DFT results

revTPSS predicts that 15R-ZnS (remark: doubtful: it includes the strain energy of another functional's geometry) has an energy relative to the P63mc phase of -0.35 meV atom⁻¹.
r²SCAN gives SiC (P3m1) (remark: doubtful: it includes the strain energy of another functional's geometry) an energy relative to the P63mc phase of 0.98 meV atom⁻¹.
r2SCAN+D3(BJ) gives SnS$_2$ (Fd$\bar{3}$m) an energy relative to the P63mc phase of 1.77 meV atom⁻¹.
GGA-PBEsol predicts that CdS (R3m) has an energy relative to the P63mc phase of 0.09 meV atom⁻¹.
r2SCAN+D4 predicts that zinc-blende MgSe has an energy relative to the P63mc phase of 0.15 meV atom⁻¹.
PET-OMAD-S (machine-learned potential) predicts that MoN (P63/mmc) (remark: doubtful: it includes the strain energy of another functional's geometry) has an energy relative to the P63mc phase of 15.58 meV atom⁻¹.